Calculated properties

GGA-PBEsol predicts that Al4PAs2Sb in P-42m, #111 has an electron band mass of 0.17 m₀.
GGA-PBEsol gives Al3YF12 in Im-3m, #229 an electron band mass of 0.58 m₀.
GGA-PBEsol gives SnZr2GeO8 in I-42m, #121 an electron band mass of 0.43 m₀.
r2SCAN+D3(BJ) predicts that a two-dimensional (2D) nanosheet of ZrHfS4 in C2/m, #12 (2-layer slab) (remark: doubtful) has an electron band mass of 0.53 m₀.
GGA-PBE gives Ba3Sr2Ta2Nb2O15 in P3m1 an electron band mass of 0.80 m₀.
GGA-PBE gives Sn2NiPtZr2 in R3m, #160 an electron band mass of 0.85 m₀.
GGA-PBE gives GaAlSc8N10 in P-1, #2 an electron band mass of 0.29 m₀.
LDA gives GaAlLi2Te4 in I-4, #82 an electron band mass of 0.49 m₀.
r²SCAN gives defect chalcopyrite zinc gallium selenide an electron band mass of 0.17 m₀.
GGA-PBE gives SrBa3O4 in Pm-3m, #221 an electron band mass of 0.51 m₀.
LDA predicts that Zn2Mg3CdO6 in P1, #1 has an electron band mass of 0.26 m₀.
GGA-PBE gives Al2GaInSc4O12 in R3, #146 an electron band mass of 0.49 m₀.